crystal & system & functional & remark & result \\
\hline
In-Zn-O in the amorphous phase (In:Zn at. ratio 2:1) & O atom (bonded to 2 In and 2 Zn; 3.45 Å from the defect) at an O vacancy (charge +2; the missing O was bonded to 3 In and 1 Zn; nearest metals In at 2.3 Å, Zn at 2.4 Å, In at 2.7 Å, In at 2.8 Å and In at 3.0 Å) & r²SCAN & not checked against measurements; a learned potential made the glass; includes a lasting rearrangement of the glass; without the cell's charged background, about 0.2 eV higher per unit of positive charge; with the core hole its sign may differ & initial-state oxygen 1s core-electron binding energy minus its mean value in the film without defects 0.39 eV; initial-state O 1s core-level shift (CLS) from the same atom's binding energy in the pristine structure 0.38 eV \\
Ru substituting for Cu at the Al-terminated θ-CuAl$_{2}$(001)/bilayer graphene coincidence interface & one solute in every 1.08 nm², 3:20 surface cells coincident, 15° twist, graphene lattice strained by 3.5% and -0.4% & r²SCAN+rVV10 & the same calculation in r2SCAN missed its lab check; an idealized interface, with no sites tried inside the graphene & ΔW$_{sep}$ per solute atom (Rice-Wang), solute on the CuAl$_{2}$ fracture surface, negative for embrittlement -0.02 eV; change in ideal work of separation per unit area on solute segregation, solute remaining on the CuAl$_{2}$ surface 0.00 J/m² \\